[r2SCAN+rVV10] Mo(110) grown on tetragonal ZrO2(100): shortest distance across = 2.22 Å, interface dipole = 1.94 eV
[r2SCAN+rVV10] Al(110) grown on BeTe(110): shortest distance across = 2.48 Å, interface dipole = -0.229 eV
[r2SCAN+rVV10] Au(111) grown on perovskite CaSnO3(001), lattice match 2: shortest distance across = 2.15 Å, interface dipole = 0.478 eV
[r2SCAN+rVV10] Ti(0001) grown on MoSe2(0001), lattice match 2: shortest distance across = 2.53 Å, interface dipole = 0.123 eV
[r2SCAN+rVV10] Pm-3m LaPb3(110) on Fd-3m Ge(110), fit 2: shortest distance across = 2.75 Å, interface dipole = -0.687 eV
[r2SCAN+rVV10] Au(100) grown on CuScS2(11-20): shortest distance across = 2.52 Å, interface dipole = 0.687 eV
[r2SCAN+rVV10] ThRh3(110) grown on CaMg2Bi2(0001): shortest distance across = 2.54 Å, interface dipole = 1.12 eV
[r2SCAN+rVV10] Ni3N(0001) grown on BP(110): shortest distance across = 2.02 Å, interface dipole = -0.157 eV
[r2SCAN+rVV10] Sc3InN(111) grown on AlN(0001)B, lattice match 2: shortest distance across = 1.95 Å, interface dipole = 0.894 eV
[r2SCAN+rVV10] Au(111) grown on WS2(0001): shortest distance across = 2.98 Å, interface dipole = 0.630 eV
[r2SCAN+rVV10] Fd-3m LaNi2(111) on F-43m AlSb(100), fit 4: shortest distance across = 2.31 Å, interface dipole = -1.14 eV
[r2SCAN+rVV10] NbRu(111) grown on MoO3(100): shortest distance across = 2.01 Å, interface dipole = -3.05 eV